Computed values

We ran DFT-r2SCAN on rock-salt AgF (Fm-3m) and found that its calculated VBM–CBM gap is 0.00 eV. In the lab, it shows a band gap of 2.8 eV (rocksalt, indirect). We ran r2SCAN+rVV10 on BiSbOSeS (P4/nmm, #129) and found that its enthalpy of formation is -0.64 eV/atom.